r2SCAN gives W substituting for Al at the Σ5 (210)[001] symmetric tilt grain boundary in CsCl-type RuAl (substituting for Al 2.1 Å from the boundary plane, one solute atom per 1.19 nm²) (remark: not checked against measurements) an energy of the segregated solute minus that of the solute on a substitutional site in bulk RuAl of 0.56 eV.